{"compound": "a-SiO2 with a surface OH coverage of 4.1 per nm²", "system": "reaction O-H* + Ru(tmm)(CO)3 → O-Ru(CO)3(tmm·H)* (Ru(tmm)(CO)3 = tricarbonyl(trimethylenemethane)ruthenium) at a full inhibitor layer of benzotriazole (bound by benzotriazole + OH* → C6H4N3* + H2O; 2.1 per nm²), 1.45 nm² cell", "method": "ωB97M-V//r²SCAN+rVV10", "remark": "not checked against measurements; one patch of a glass that a learned potential made; the slab has a lower form", "transition-state energy (relative to the separated reactants) [eV]": 0.58, "activation barrier (from the adsorbed state) [eV]": 1.46, "shift of the transition-state energy by the inhibitor (inhibited less uninhibited surface, each at its best site) [eV]": 0.45, "reaction energy (from the separated reactants to the adsorbed products) [eV]": -0.95}